Computed values

DFT (LDA) predicts that trigonal Al2TaTi5C4 (P-3m1) has a near-Fermi-level density of states (DOS, window half-width ≈ 0.4 eV) of 0.354 states/eV per atom.
DFT-r2SCAN gives Rh substituting for Co (site 2 of 3) in Co3Pd5Ni2 (P3m1) (16.7% Rh) a near-Fermi-level density of states (DOS, window half-width ≈ 0.4 eV) of 1.075 states/eV per atom, a DOS spin polarization near EF of -61.19 %, a total magnetic moment per cell of 17.34 μB and a highest spin moment of any atom of 2.226 μB.
DFT-r2SCAN predicts that tetragonal Al2CuRh2FeTi2 (P-4m2) has a near-Fermi-level density of states (DOS, window half-width ≈ 0.4 eV) of 0.462 states/eV per atom.
DFT-HSE06 gives a neutral Zn-on-La antisite (Zn_La) in tetragonal Zn3La2Ba (P4/mmm) (24-atom cell) a near-Fermi-level density of states (DOS, window half-width ≈ 0.4 eV) of 0.729 states/eV per atom.
DFT-HSE06 predicts that Ag substituting for Ni in CeNi2 (Fd-3m) (1 in 16) has a near-Fermi-level density of states (DOS, window half-width ≈ 0.4 eV) of 0.900 states/eV per atom.
DFT-HSE06 gives the neutral Si vacancy (V_Si) in tetragonal MoGeSi (P4/nmm) (24-atom cell) a near-Fermi-level density of states (DOS, window half-width ≈ 0.4 eV) of 0.239 states/eV per atom.
TM gives a neutral N interstitial defect (N_i) in tetragonal GaIrY2 (P4/mmm) (32-atom cell) a near-Fermi-level density of states (DOS, window half-width ≈ 0.4 eV) of 0.475 states/eV per atom.
DFT-HSE06 predicts that Ti4GeSi (P4/mcc) has a near-Fermi-level density of states (DOS, window half-width ≈ 0.4 eV) of 0.362 states/eV per atom.
DFT-PBEsol predicts that a neutral Sn-on-Rh antisite (Sn_Rh) in rhombohedral SnRh3Sr2 (R-3m) (24-atom cell) has a near-Fermi-level density of states (DOS, window half-width ≈ 0.4 eV) of 0.569 states/eV per atom.
optB88-vdW predicts that tetragonal SnLa4Sb2 (I-42d) has a near-Fermi-level density of states (DOS, window half-width ≈ 0.4 eV) of 0.844 states/eV per atom.
r2SCAN+SOC gives orthorhombic Cu9Ag (Cmmm) a near-Fermi-level density of states (DOS, window half-width ≈ 0.4 eV) of 0.271 states/eV per atom.
DFT-HSE06 gives Ta at the Zr position (Ta_Zr) (site 4 of 6) in monoclinic IrZr10Sb5 (C2) (1 in 20) a near-Fermi-level density of states (DOS, window half-width ≈ 0.4 eV) of 0.548 states/eV per atom.
rVV10 predicts that I substituting for S in 1T-TaS2 (P-3m1) (12.5% I) has a near-Fermi-level density of states (DOS, window half-width ≈ 0.4 eV) of 0.538 states/eV per atom.
r2SCAN+rVV10 predicts that rhombohedral Hf5N4 (R-3m) has a near-Fermi-level density of states (DOS, window half-width ≈ 0.4 eV) of 0.400 states/eV per atom.
HSE12 predicts that a neutral Rh-on-Si antisite (Rh_Si) in tetragonal Rh5ZrSi (P4/mmm) (28-atom cell) has a near-Fermi-level density of states (DOS, window half-width ≈ 0.4 eV) of 0.572 states/eV per atom.
vdW-DF2 gives a neutral native Zn interstitial (Zn_i) in hexagonal InZnSc (P63mc) (36-atom cell) a near-Fermi-level density of states (DOS, window half-width ≈ 0.4 eV) of 0.407 states/eV per atom.
DFT-HSE06 gives a neutral Mg-on-Y antisite (Mg_Y) in cubic Y3MgN (Pm-3m) (40-atom cell) a near-Fermi-level density of states (DOS, window half-width ≈ 0.4 eV) of 0.552 states/eV per atom.
DFT-PBEsol predicts that a neutral Al-on-Cu antisite (Al_Cu) (site 2 of 2) in triclinic Al10Cu3Ru2 (P-1) (30-atom cell) has a near-Fermi-level density of states (DOS, window half-width ≈ 0.4 eV) of 0.377 states/eV per atom.
HSE06+D3(BJ) predicts that orthorhombic Mo3NbS4Se4 (Pmm2) has a near-Fermi-level density of states (DOS, window half-width ≈ 0.4 eV) of 0.256 states/eV per atom.
DFT-HSE06 predicts that a neutral Nb vacancy in NbW3 (P42/mmc) (32-atom cell) has a near-Fermi-level density of states (DOS, window half-width ≈ 0.4 eV) of 0.503 states/eV per atom.
DFT-HSE06 predicts that La2NiGa8 (Cmmm) has a near-Fermi-level density of states (DOS, window half-width ≈ 0.4 eV) of 0.343 states/eV per atom.
DFT-PBEsol predicts that a neutral Zn-on-Co antisite (Zn_Co) (site 2 of 3) in orthorhombic ZnCo3Y4 (Pmm2) (32-atom cell) (remark: doubtful: it relaxed to a cell whose proportions differ from the given one's by over 8%) has a near-Fermi-level density of states (DOS, window half-width ≈ 0.4 eV) of 1.039 states/eV per atom, a DOS spin polarization near EF of -15.71 %, a total magnetic moment per cell of 3.571 μB and a highest spin moment of any atom of 0.650 μB.
DFT (LDA) gives the neutral N vacancy (V_N) in tetragonal PtCaN (P42/mmc) (24-atom cell) a near-Fermi-level density of states (DOS, window half-width ≈ 0.4 eV) of 0.299 states/eV per atom.
DFT (LDA) predicts that Ni at the Rh position (Ni_Rh) (site 1 of 2) in tetragonal Al4CoRh2 (P4/mmm) (1 in 8) has a near-Fermi-level density of states (DOS, window half-width ≈ 0.4 eV) of 0.472 states/eV per atom, a total magnetic moment per cell of 0.000 μB and a highest spin moment of any atom of 0.000 μB.